First-principles data

Crystal; Space group; System; Method; Remark; Result
AgYSrTe3; Cmcm, orthorhombic; lattice parameters set to BaYAgTe3 values; DFT (PBEsol); without LO-TO splitting; highest optical phonon frequency at Γ 160 cm-1
Rb2TeO2F4; I4/m, tetragonal; -; DFT (PBEsol); -; calculated minimum direct band gap 3.307 eV
PdOsP; F-43m, cubic; -; PET-OMat-S (machine-learned potential); -; lowest zone-centre optic mode frequency (negative when imaginary) 201.9 cm-1
NaTlS; P3m1; -; SCAN+rVV10; -; calculated VBM–CBM gap 1.8 eV
ZnLiNaGeSe4; Pc, monoclinic; -; DFT (r2SCAN); without LO-TO splitting; highest optical phonon frequency at Γ 330 cm-1
InAuPt; Imma, orthorhombic; -; DFT (PBEsol); -; "density 13.59 g/cm^3; mean distance to the closest neighbouring atom 2.747 Å; unit-cell edge length a 5.657 Å; length of lattice vector b 7.170 Å; c 6.107 Å; Pt-site bond length averaged over the 10 nearest neighbours 2.763 Å"
SnGeS4; P2_1, monoclinic; -; rVV10; -; conduction-band effective mass 0.35 m_e
Cu2ScAlS3Se; P1; -; DFT (r2SCAN); -; ΔE_f -1.1 eV/atom
Cd2RuSc2; I4/mmm, tetragonal; -; TM; -; calculated VBM–CBM gap 0.0 eV
Al2B2AsBi3; C2; -; DFT (r2SCAN); doubtful: the gap is so narrow that the bands may be inverted; orientationally averaged effective hole mass (harmonic average) 0.043 m_e
PdRb2F2IBr; Pm, monoclinic; -; r2SCAN+D3(BJ); doubtful; static ε_r 7
AlLi2F5; P4/mmm, tetragonal; -; WC; -; atomic volume 13 A^3/atom
AuGaTe2; I-42d; on the lattice of AuInTe2; SOGGA; -; lowest zone-centre optic mode frequency (negative when imaginary) 29.43 cm-1
SiP (silicon phosphide); P6_3mc, hexagonal; -; r2SCAN+D3(BJ); -; "electronic density of states near the Fermi level (within about 0.2 eV) 0.274 states/eV per atom; average Fermi velocity 8.068 10⁵ m/s; relative energy E_rel (reference: R-3m structure) 226.7 meV/atom"
AlCo2Sc2; Immm, orthorhombic; -; DFT (PBEsol); -; Debye characteristic temperature from elastic data 386.4 K
Be2RbF5; C2, monoclinic; +4.5% [001]/[010] shear strain; hybrid DFT (HSE06); -; "calculated minimum direct band gap 9.316 eV; strain energy 1.074 meV/atom; τ 0.526 GPa"
Ag3CeBi2; P-3m1; -; DFT (PBEsol); -; lowest zone-centre optic mode frequency (negative when imaginary) 51.42 cm-1
CuRh; I4_1/amd, tetragonal; -; PBEsol+SOC; -; electronic density of states near the Fermi level (within about 0.2 eV) 1.347 states/eV per atom
SnAu2Mg; Pm, monoclinic; -; SevenNet-l3i5 (machine-learned potential); doubtful; ΔE_f -0.4 eV/atom
Rh9WCr2; P-3m1, trigonal; -; r2SCAN-L; -; net magnetization 0.3 μB per atom
IrSbTe; Pca2_1, orthorhombic; -; DFT (PBEsol); -; Debye characteristic temperature from elastic data 324.4 K
Bi3O4I; P4/mmm, tetragonal; -; DFT (PBEsol); -; ΔE_f -1.2 eV/atom
PtBaSO6; P312, trigonal; -; DFT (PBEsol); -; ΔE_f -1.4 eV/atom
Y4Se3S3; Pmc2_1, orthorhombic; lattice parameters set to La4Se3S3 values; DFT (PBEsol); -; lowest zone-centre optic mode frequency (negative when imaginary) -25.43 cm-1